First-principles data

crystal, space group, method, shear modulus [GPa], Young's modulus E [GPa]
AgIn3As2Se2, P-4m2, r2SCAN+rVV10, 18, 50
Zr6Pb3C4, P-6m2, r2SCAN, 74, 182
Ca2CrTc2O12, C2/c, r2SCAN, 24, 62
ordered Ba0.1Ca0.9Ir2, P-3m1, r2SCAN, 73, 193